First-principles data

crystal	symmetry	case	functional	remark	formation energy with Fermi level in mid gap [eV]
triclinic Ge3Si13	P1	As substituting for Ge, site 1a at 0.87 0.55 0.73, in the growth that favours it most	r2SCAN with HSE06 band edges	further charges may be stable	0.38
tetragonal AgCuCdSnSe4	I-4	Cd antisite on the Ag site, in the growth that favours it most	r2SCAN+rVV10 with HSE06 band edges	-	0.13
HfZr3O8	I-42m	interstitial Zr, in the growth that favours it most	r2SCAN with HSE06 band edges	further charges may be stable	-0.16
tetragonal CuGa3As2Se2	P-4m2	Cu antisite on the Ga site, site 1d at 0 0 0.5, in the growth that favours it most	r2SCAN with HSE06 band edges	further charges may be stable	0.58
hexagonal Mg3(BO3)F3	P6_3/m	H interstitial, in the growth that favours it most	r2SCAN with HSE06 band edges	-	2.18
triclinic Li4WO5	P-1	Li self-interstitial, in the growth that favours it most	r2SCAN with HSE06 band edges	further charges may be stable	-0.50
chalcostibite-type copper antimony diselenide	-	vacancy on the Se sublattice, site 4c at 0.12 0.25 0.32, in the growth that favours it most	r2SCAN+rVV10 with HSE06 band edges	further charges may be stable	1.70
2H-silver aluminium oxide	-	N substituting for O, in equilibrium with the phases into which the crystal would decompose	r2SCAN with HSE06 band edges	-	5.02